Computed values

Compound & System & Functional & Remark & Average H–P ICOHP of added H bonded to 1 P [eV] & Mean ICOBI per H–P bond, added H with 1 P neighbors \\
\hline
previously adsorbate-free (110) face of InP loaded with 8.2 HF per square nanometer & 1.47 nm² slab cell & r²SCAN+rVV10 & a rebuilt layer, which a real surface needn't reach; from a provisional projection & -6.45 & 0.97 \\